Calculations on the point defect V(Ti) in anatase (titania) (overall spin moment 2 μB when the defect charge is 0, 1 μB when it is -1, metastable arrangement when it is -1) with HISS (remark: one charge is never the lowest (negative U); the host also self-traps holes; such barriers missed their lab check, and real ones can be far lower) yield a classical barrier for hole capture at charge state -1 (configuration-coordinate diagram) of 0.14 eV and a Marcus activation energy for hole capture by the defect in charge state -1 of 0.06 eV.
Calculations on the V(C)–H(i) center in 4H-silicon carbide (C_k site, net magnetic moment 1 μB when the charge is 0 and 0 μB when it is -1) with r²SCAN (remark: from an extrapolated curve; such barriers missed their lab check, and real ones can be far lower) yield a classical barrier for hole capture at charge state -1 (configuration-coordinate diagram) of 1.75 eV.
With HSE, we obtain for the point defect W(i) in monoclinic hafnia (net magnetization 1 μB (q = +3), 0 μB (q = +2)) (remark: such barriers missed their lab check, and real ones can be far lower) a classical electron capture barrier at charge +3 from the configuration coordinate diagram of 1.02 eV and a nonradiative electron capture barrier in the Marcus approximation, charge state +3 before capture of 0.84 eV.
Calculations on the point defect P(O) in β-gallium(III) oxide [C2/m] (O site in a shell of 4 Ga, mean radius 2.01 Å, charge states +5 and +4 with net moments of 0 μB and 1 μB respectively) with DD-r2SCAN (remark: it has rearranged away from the named sites; the same atoms are lower as another defect; one charge is never the lowest (negative U); an unsure charge correction; the carrier changes its orbital on the way; the host also self-traps holes; such barriers missed their lab check, and real ones can be far lower) yield a classical barrier for hole capture at charge state +4 (configuration-coordinate diagram) of 0.32 eV.